When rhombohedral scandium bismuth aluminum oxide (ScBiAl2O6) [No. 146] is calculated with mBJ, the harmonic average of the effective mass of holes over crystal directions is 1.797 m₀.

We ran PBEsol on GeSiN2O [Cc] (-1.5% biaxial strain in the (010) plane) (remark: doubtful) and found that its harmonic average of the effective mass of holes over crystal directions is 2.165 m₀ and its energy difference ΔE with respect to the unstrained lattice is 4.996 meV atom⁻¹.

When AlB3N3P [Pmm2] is calculated with LDA, the harmonic average of the effective mass of holes over crystal directions is 0.910 m₀.

When trigonal Mo4SeTe7 [No. 156] (+1.5% biaxial strain in the (0001) plane) is calculated with rev-vdW-DF2 (remark: doubtful: the gap is so narrow that the bands may be inverted), the harmonic average of the effective mass of holes over crystal directions is 1.222 m₀.

When tetragonal CaCl2 (calcium chloride) [No. 136] is calculated with WC, the harmonic average of the effective mass of holes over crystal directions is 2.128 m₀.

When LuAgZnP2 [P3m1] is calculated with PBE, the harmonic average of the effective mass of holes over crystal directions is 0.167 m₀.

We ran revPBE+D3(BJ) on a 2D form of Bi5SbSeTe8 (+1% biaxial strain in its plane) and found that its harmonic average of the effective mass of holes over crystal directions is 0.682 m₀.

We ran LDA on rhombohedral lanthanum scandium aluminum oxide (LaScAl2O6) [No. 155] and found that its harmonic average of the effective mass of holes over crystal directions is 0.989 m₀.

We ran PBE+D3(BJ) on hexagonal aluminum gallium nitride (AlGa5N6) [No. 187] and found that its harmonic average of the effective mass of holes over crystal directions is 1.706 m₀.

When cubic Na6AsPO8 [No. 195] is calculated with RPBE (remark: doubtful), the harmonic average of the effective mass of holes over crystal directions is 5.017 m₀.

When cubic tungsten molybdenum oxide (WMoO6) [No. 225] is calculated with rSCAN (remark: doubtful), the harmonic average of the effective mass of holes over crystal directions is 1.698 m₀.

We ran r²SCAN on tetragonal indium gallium nitride (InGaN2) [No. 115] and found that its harmonic average of the effective mass of holes over crystal directions is 0.191 m₀.

We ran LDA on rhombohedral AlIn3PAs3 [No. 160] (remark: doubtful: the gap is so narrow that the bands may be inverted) and found that its harmonic average of the effective mass of holes over crystal directions is 0.062 m₀.

We ran PBE+D3(BJ) on orthorhombic tin zinc oxide (Sn7ZnO8) [No. 25] and found that its harmonic average of the effective mass of holes over crystal directions is 2.002 m₀.

We ran PBE on rhombohedral Ga7PAs6 [No. 160] (-3.6% biaxial strain in the (0001) plane) and found that its harmonic average of the effective mass of holes over crystal directions is 0.094 m₀, its energy difference ΔE with respect to the unstrained lattice is 31.33 meV atom⁻¹ and its ⟨σ∥⟩ (tension positive) is -6.233 GPa.

When tetragonal yttrium scandium indium nitride (YSc2InN4) [No. 139] is calculated with PBEsol (remark: doubtful), the harmonic average of the effective mass of holes over crystal directions is 0.434 m₀.

We ran MS2 on trigonal aluminum yttrium oxide (AlYO3) [No. 156] and found that its harmonic average of the effective mass of holes over crystal directions is 1.326 m₀.

When trigonal Zn3Cd3S5Se [No. 156] is calculated with PBEsol, the harmonic average of the effective mass of holes over crystal directions is 0.344 m₀.

We ran PBEsol on monoclinic ZrGe3Si2N8 [No. 5] (+3% biaxial strain in the (001) plane) (remark: doubtful) and found that its harmonic average of the effective mass of holes over crystal directions is 1.836 m₀ and its energy difference ΔE with respect to the unstrained lattice is 20.90 meV atom⁻¹.

When tetragonal tin tungsten oxide (SnWO5) [No. 107] is calculated with PBEsol (remark: doubtful), the harmonic average of the effective mass of holes over crystal directions is 1.504 m₀.

When orthorhombic Ga3P2As [No. 44] is calculated with r²SCAN, the harmonic average of the effective mass of holes over crystal directions is 0.195 m₀, the Hill shear modulus is 53.86 GPa, the aggregate Young's modulus Y (VRH) is 133.2 GPa, the ν (Hill average) is 0.236 and the estimated Vickers hardness (empirical correlation) is 8.133 GPa.

We ran PBEsol on monoclinic Al6Sb5As [No. 6] (+3% uniaxial strain along [100], other dimensions held) and found that its harmonic average of the effective mass of holes over crystal directions is 0.157 m₀, its energy difference ΔE with respect to the unstrained lattice is 7.814 meV atom⁻¹ and its σ (uniaxial, tension positive) is 2.906 GPa.

We ran PBEsol on a 2D form of BiAsTa2O4S4 and found that its harmonic average of the effective mass of holes over crystal directions is 0.344 m₀.

We ran PBEsol on orthorhombic tantalum niobium oxide (TaNbO5) [No. 26] (remark: doubtful) and found that its harmonic average of the effective mass of holes over crystal directions is 4.796 m₀.

When tetragonal lead zinc fluoride (Pb2ZnF6) [No. 139] (at 2.5 GPa) is calculated with r²SCAN+rVV10, the harmonic average of the effective mass of holes over crystal directions is 1.156 m₀.

We ran GLLB-SC on monoclinic Mg3PbSe2Te2 [No. 8] and found that its harmonic average of the effective mass of holes over crystal directions is 0.728 m₀.

We ran PBEsol on alpha-silicon nitride (+0.8% uniaxial strain along [0001]) and found that its harmonic average of the effective mass of holes over crystal directions is 1.429 m₀, its energy difference ΔE with respect to the unstrained lattice is 0.765 meV atom⁻¹ and its σ (uniaxial, tension positive) is 3.035 GPa.

We ran SCAN on Sr2HfTiO6 [Pmm2] (remark: doubtful) and found that its harmonic average of the effective mass of holes over crystal directions is 1.281 m₀.

When orthorhombic MgTiO3 (magnesium titanate) [No. 74] is calculated with PBEsol, the harmonic average of the effective mass of holes over crystal directions is 0.946 m₀.

We ran LDA on ZrGeO4 [P21/c] and found that its harmonic average of the effective mass of holes over crystal directions is 1.896 m₀.

We ran PBE on rhombohedral scandium lanthanum aluminum oxide (Sc2LaAlO6) [No. 146] and found that its harmonic average of the effective mass of holes over crystal directions is 2.196 m₀.

When AlN [P63/mmc] is calculated with rev-vdW-DF2, the harmonic average of the effective mass of holes over crystal directions is 1.937 m₀.